Calculated properties

- third activated complex of the reaction in which HF splits the tantalum–oxygen bond of TaO(OH)2-OTaO(OH)2 (a cluster mimicking Ta2O5) in aqueous solution, 3 further explicit waters, etchant at 1 mol/L, a path on which the metal first binds the new group; at this point: Ta-O breaks and H transfer: B3LYP-D4/C-PCM Ta-O bond distance (bond to the leaving group) 2.945 Å, imaginary frequency magnitude 92 cm⁻¹